Computed values

the aqueous cleavage of the Si-Si bond of SiH(SiH3)2-SiH3 (a cluster model of silicon) by water (helped by ethylenediamine), 3 further explicit waters, etchant at 1 mol/L, associative path by ωB97M-V/C-PCM//B3LYP-D4 (remark: this method missed its lab check) → relative free energy of the product complex (PC) at 25 °C, with the sum of the isolated reactants set to zero -28.0 kJ mol⁻¹
HCl-mediated Al–Sb bond scission in the AlSb model cluster Al(OH)₂(H₂O)-SbH₂ in water, 3 further explicit waters, etchant at 1 mol/L, its parts already together, a path on which the metal first binds the new group by PBE0-D3(BJ)/SMD//B3LYP-D4 (remark: this method missed its lab check; includes the metal's uptake of water; the metal may hold too few waters) → relative free energy of the product complex (PC) at 25 °C, with the sum of the isolated reactants set to zero -82.3 kJ mol⁻¹
the aqueous cleavage of the Si-O bond of Si(OSi(OH)3)(OH)2-OSi(OH)3 (a cluster model of SiO2) by HF, 3 further explicit waters, etchant at 1 mol/L, associative path by r²SCAN-D4/SMD//B3LYP-D4 (remark: this method missed its lab check) → relative free energy of the product complex (PC) at 25 °C, with the sum of the isolated reactants set to zero -7.6 kJ mol⁻¹
aqueous cleavage of the Si-O bond of Si(CH2SiH3)(OH)2-OSiH3 (a cluster model of a low-k film or a silane's monolayer) by HF2⁻, 3 further explicit waters, etchant at 1 mol/L, associative path by ωB97M-V/SMD//B3LYP-D4 (remark: this method missed its lab check) → relative free energy of the product complex (PC) at 25 °C, with the sum of the isolated reactants set to zero 13.7 kJ mol⁻¹
scission of the germanium–oxygen bond in Ge(OH)₂F-OSiH₃ (a molecular model for the oxide of SiGe) by H₃PO₄ in water, 3 further explicit waters, etchant at 1 mol/L, associative path by r²SCAN-D4/SMD//B3LYP-D4 (remark: this method missed its lab check) → relative free energy of the product complex (PC) at 25 °C, with the sum of the isolated reactants set to zero 9.6 kJ mol⁻¹
the aqueous cleavage of the Si-O bond of Si(OSiH3)3-OH (a cluster model of SiO2) by HF with H3PO4, 3 further explicit waters, etchant at 1 mol/L, its parts already together, associative path by PBE0-D3(BJ)/SMD//B3LYP-D4 (remark: this method missed its lab check) → relative free energy of the product complex (PC) at 25 °C, with the sum of the isolated reactants set to zero 25.1 kJ mol⁻¹
H₃PO₄-assisted hydrolysis of the Si–Ge bond in the SiGe cluster model Si(GeH₃)(OH)₂-GeH₃ in aqueous solution, 3 further explicit waters, etchant at 1 mol/L, associative path by ωB97M-V/SMD//B3LYP-D4 (remark: this method missed its lab check) → relative free energy of the product complex (PC) at 25 °C, with the sum of the isolated reactants set to zero -76.6 kJ mol⁻¹
Si-Ge bond breaking by F⁻(aq) in SiGe modeled as a SiH₂F-GeH₃ cluster, 3 further explicit waters, etchant at 1 mol/L, associative path by ωB97M-V/C-PCM//B3LYP-D4 (remark: this method missed its lab check) → relative free energy of the product complex (PC) at 25 °C, with the sum of the isolated reactants set to zero -97.8 kJ mol⁻¹
aqueous Si-O scission with HF₂⁻ as the etching species (Si(OH)F₂-OSi(OH)₃ cluster for SiO₂), 3 further explicit waters, etchant at 1 mol/L, associative path by ωB97M-V/SMD//B3LYP-D4 (remark: this method missed its lab check) → relative free energy of the product complex (PC) at 25 °C, with the sum of the isolated reactants set to zero -27.7 kJ mol⁻¹
the aqueous cleavage of the Si-O bond of Si(C2H5)(OH)2-OSiH3 (a cluster model of a low-k film or a silane's monolayer) by HF with H3O⁺, 3 further explicit waters, etchant at 1 mol/L, its parts already together, associative path by ωB97M-V/C-PCM//B3LYP-D4 (remark: this method missed its lab check) → relative free energy of the product complex (PC) at 25 °C, with the sum of the isolated reactants set to zero 16.7 kJ mol⁻¹
H₃PO₄-promoted Si–N hydrolysis of SiH(NH₂)₂-NHSiH₃ (H-rich nitride/polysilazane cluster model) in water, 3 further explicit waters, etchant at 1 mol/L, associative path by ωB97M-V/SMD//B3LYP-D4 (remark: this method missed its lab check) → relative free energy of the product complex (PC) at 25 °C, with the sum of the isolated reactants set to zero -96.2 kJ mol⁻¹
oxidation of the Si–Si bond in the silicon cluster model SiHF₂-SiH₃ by HO₂⁻ in aqueous solution, 3 further explicit waters, etchant at 1 mol/L, multistep oxidation by r²SCAN-D4/SMD//B3LYP-D4 (remark: this method missed its lab check) → relative free energy of the product complex (PC) at 25 °C, with the sum of the isolated reactants set to zero -591.6 kJ mol⁻¹
hydrolysis of the Si–Cl bond of SiCl₃-Cl in water, 3 further explicit waters, in pure water, associative path by ωB97M-V/SMD//B3LYP-D4 (remark: this method missed its lab check) → relative free energy of the product complex (PC) at 25 °C, with the sum of the isolated reactants set to zero -29.8 kJ mol⁻¹
aqueous-phase B–O bond scission by H2O in the B(OH)₂–OSi(OH)₃ cluster model of borosilicate glass, 3 further explicit waters, in pure water, associative path by DLPNO-CCSD(T)/CBS//B3LYP-D4 plus ωB97M-V/SMD solvation (remark: this method missed its lab check) → relative free energy of the product complex (PC) at 25 °C, with the sum of the isolated reactants set to zero 16.4 kJ mol⁻¹
Si-Si bond-breaking attack of OH⁻(aq) on the Si(OH)₃-SiH₃ cluster model of silicon, 2 further explicit waters, etchant at 1 mol/L, associative path by ωB97M-V/SMD//B3LYP-D4 (remark: this method missed its lab check) → relative free energy of the product complex (PC) at 25 °C, with the sum of the isolated reactants set to zero -127.6 kJ mol⁻¹
the aqueous cleavage of the Si-N bond of SiF3-NHSiH3 (a cluster model of silicon nitride) by two HF, 3 further explicit waters, etchant at 1 mol/L, its parts already together, associative path by PBE0-D3(BJ)/SMD//B3LYP-D4 (remark: this method missed its lab check) → relative free energy of the product complex (PC) at 25 °C, with the sum of the isolated reactants set to zero -63.5 kJ mol⁻¹